Simulation summary

## argutite (GeO$_{2}$), diffusion of the $\mathrm{Cl_{O}}$-$\mathrm{v_{O}}$ complex, path: the lowest for long-range travel, charge +1
DFT (r2SCAN) results
remark: a rival form or path lies close; it may have changed its form; not checked against measurements
migration energy at -2% biaxial strain in the (001) plane: 5.097 eV